Q: What does rev-vdW-DF2 give for AlTe (aluminum monotelluride) (space group #12) (at the lattice parameters of GaTe)?
A: The orientationally averaged effective hole mass (harmonic average) is 0.547 m_e.

Q: What does DFT-PBEsol give for CsRbWO$_4$ (space group #82) (remark: doubtful)?
A: The orientationally averaged effective hole mass (harmonic average) is 7.187 m_e.

Q: What does rev-vdW-DF2 give for orpiment (arsenic trisulfide) (space group #14)?
A: The orientationally averaged effective hole mass (harmonic average) is 0.757 m_e.

Q: What does DFT-PBEsol give for NaTl$_2$TaSe$_4$ (space group #121) (remark: doubtful)?
A: The orientationally averaged effective hole mass (harmonic average) is 0.461 m_e.

Q: What does rVV10 give for C$_{14}$H$_{24}$Pb$_2$ (space group #12) (remark: doubtful)?
A: The orientationally averaged effective hole mass (harmonic average) is 3.442 m_e.

Q: What does r2SCAN+D3(BJ) give for LiCdI$_3$ (space group #12)?
A: The orientationally averaged effective hole mass (harmonic average) is 0.817 m_e.

Task: estimate the GLLB-SC result for In4Ga2Se5S (space group P3m1) (at 8 GPa).
Answer: orientationally averaged effective hole mass (harmonic average) 0.288 m_e

Task: estimate the DFT (r2SCAN) result for Ga$_4$Al$_2$As$_3$P$_3$ (space group #156).
Answer: orientationally averaged effective hole mass (harmonic average) 0.229 m_e, G$_{VRH}$ 50.93 GPa, modulus of elasticity (Hill average) 126.4 GPa, stiffness matrix element C11 158.5 GPa and stiffness matrix element C12 47.77 GPa